Computed values

aqueous conversion of [Ru(C2H7NO)2(H2O)2]²⁺ (octahedral, singlet, ligand bound by 2 alcohol OH and 2 amine N, protonated at coordinated alcohol O ×2) to [Ru(C2H7NO)2(H2O)3]²⁺ (octahedral, singlet, ligand bound by 1 alcohol OH and 2 amine N, protonated at alcohol O and coordinated alcohol O), balanced by liquid water; ligand, in any protonation state: ethanolamine
functional: PBE0-D3(BJ)/SMD//B3LYP-D4 with no outer waters
remark: not checked against measurements
standard ΔG at 25 °C: 13.6 kJ mol⁻¹